Calculated properties

A neutral In vacancy (site 1 of 4) in In4Ga3PAs6 (P1) (28-atom cell) was studied in DFT-HSE06 (remark: doubtful), where its net spin magnetic moment per cell equals 0.500 μB and its largest atomic spin magnetic moment equals 0.299 μB.
Within DFT (LDA), AsSeCl (P6_3mc, hexagonal) is found to have a stiffness matrix element C13 of 15.89 GPa, a stiffness matrix element C33 of 38.45 GPa, a stiffness matrix element C44 of 12.71 GPa and a Poisson's ratio (Voigt–Reuss–Hill average) of 0.257.
WP2 (100) (Cmc2_1, orthorhombic) (4.7 Å film) was studied in DFT-HSE06 (remark: doubtful), where its DOS within ~0.2 eV of EF equals 0.390 states/eV per atom.
Sc3Ga4Ge2 (10-10) (P-62m, hexagonal) (11.9 Å film) was studied in DFT-HSE06, where its DOS within ~0.2 eV of EF equals 0.411 states/eV per atom.